{"compound": "GeSi4C2", "space_group": "Cm", "system": "Al incorporated on the Si sublattice (AlSi) (site 5 of 8), 1 in 24", "method": "DFT (LDA)", "density of states within about 0.4 eV of the Fermi level [states/eV per atom]": 0.194}
{"compound": "HfTi4NbN6", "space_group": "P4mm", "system": "vanadium incorporated on the Hf sublattice, 1 in 4", "method": "N12", "remark": "doubtful: it includes the strain energy of another functional's geometry", "substitution energy [eV]": 1.39}
{"compound": "MgLa4N", "space_group": "P-1", "method": "DFT-PBEsol", "density of states within about 0.4 eV of the Fermi level [states/eV per atom]": 1.017}
{"compound": "CoAuIn", "space_group": "P3m1", "system": "(11-20) surface, 8.9 Å film", "method": "DFT-HSE06", "net moment [μB per atom]": 0.61}